Simulation summary

We ran r2SCAN on Co6ZnIn5 (Cmmm) and found that its maximum spin moment within an atomic sphere is 1.45 μB and its energy change from the most favourable altermagnetic order to the most favourable competing order is -54 meV per magnetic atom.